C4H5N2O3P (P21/c, monoclinic) was studied in AK13, where its computed VBM–CBM gap equals 3.3 eV.